When vacancy-compensated Ca-doped Pca2₁ HfO2, Ca on 3.12% of cation sites and vacancies on 1.56% of O sites ((001)-oriented film at +2% biaxial strain, single Hf31CaO63 special quasirandom structure) is calculated with r²SCAN+rVV10, the effective coordination number of Ca is 5.9, the mean bond distance of Ca to its bonded neighbours is 2.317 Å, the effective coordination number of Hf is 6.6, the mean bond distance of Hf to its bonded neighbours is 2.140 Å, the effective coordination number of O is 3.3 and the mean bond distance of O to its bonded neighbours is 2.142 Å. When tetragonal P42/nmc ZrO2 with Ca substituting 3.12% of the cation sites and charge-compensating vacancies on 1.56% of the O sites (coherent with the (111) plane of the polar phase at -1% biaxial strain, in its own most stable orientation, one SQS supercell (Zr31CaO63)) is calculated with r²SCAN+rVV10, the effective coordination number of Ca is 6.7, the mean bond distance of Ca to its bonded neighbours is 2.318 Å, the effective coordination number of Zr is 6.7, the mean bond distance of Zr to its bonded neighbours is 2.153 Å, the effective coordination number of O is 3.4 and the mean bond distance of O to its bonded neighbours is 2.157 Å.